According to r2SCAN, a Zn atom (bonded to 4 O; 3.78 Å from the defect) at an O vacancy (charge 0; the missing O was bonded to 2 In, 1 Ga and 1 Zn; nearest metals In at 1.9 Å, Zn at 2.0 Å, Ga at 2.0 Å, In at 2.1 Å and Zn at 3.3 Å) in amorphous InGaZnO4 (remark: such values missed their lab check; a learned potential made the glass) has a ⁶⁷Zn C_Q of 29.7 MHz and an electric-field-gradient (EFG) asymmetry η of 0.31.